crystal	case	method	remark	Si-H bond length in the transition state (breaking bond) [Å]	imaginary frequency of the transition state (magnitude, rigid slab) [1/cm]	net Bader charge on the adsorbate in the activated complex [e]	zero-point energy contribution to the forward activation barrier [eV]
surface reaction SiHI2_ads → SiI2_ads + H_ads on C54-type TiSi2(131) terminated by both Si and Ti atoms (axis convention a < b < c)	-	rev-vdW-DF2	a lower path, on which other bonds change too, may exist	2.99	380	-0.95	-0.09
SiH2Cl2* → SiHCl2* + H* on the Si-terminated tetragonal WSi2(112) surface with 4.8 CH3/nm² preadsorbed	in-plane cell area 1.24 nm²	rev-vdW-DF2	the surface itself rearranges; the saddle is mainly another motion than the bond's breaking	1.52	47	-0.11	-0.03
SiH2I2(ads) → SiHI2(ads) + H(ads) on Si-terminated CoSi2(111) at an EtCp precoverage of 3.4 nm⁻²	in-plane cell area 1.49 nm²	rev-vdW-DF2	the layer has a lower arrangement that the search missed; the barrier may be too low, as DFT didn't follow the whole path	2.17	162	-0.64	-0.13